Computed values

PET-OMat-S (machine-learned potential) run on Ir-Pd compound Ir4Pd in I4/m finished: largest normal-mode wavenumber at the simulation cell's Brillouin-zone center = 198.6 cm^-1
r²SCAN run on indium zirconium fluoride In2ZrF6 in C2/m, +2% [100] uniaxial strain, lateral dimensions fixed (remark: without LO-TO splitting) finished: ω_max(Γ) = 578 cm^-1
SOGGA run on SrZrP2O8 in C2/m (remark: doubtful) finished: mh* (harmonic average over directions) = 5.423 mₑ
PET-OMat-S (machine-learned potential) run on BeZn2SeTeS in Cm finished: mean atomic volume = 22.1 Å^3/atom
SevenNet-l3i5 (machine-learned potential) run on barium silver arsenide BaAg2As2 in I4/mmm finished: lowest zone-center optical phonon frequency (negative if imaginary) = 27.62 cm^-1
HISS run on V-Au compound VAu in P4/nmm (remark: doubtful: the cell isn't fully relaxed) finished: electronic density of states near the Fermi level (within about 0.2 eV) = 0.352 states/eV per atom, spin polarization near the Fermi level = 20.26 %, maximum local spin moment = 2.460 μB
SevenNet-l3i5+D3(BJ) (machine-learned potential) run on magnesium zinc fluoride MgZn2F6 in P-31m finished: VRH shear modulus G = 39.78 GPa, modulus of elasticity (Hill average) = 104.6 GPa, stiffness matrix element C11 = 154.7 GPa, stiffness matrix element C12 = 79.48 GPa, stiffness matrix element C13 = 72.60 GPa, stiffness matrix element C33 = 107.3 GPa
TASK run on HfSn2GeO8 in Immm finished: mh* (harmonic average over directions) = 1.595 mₑ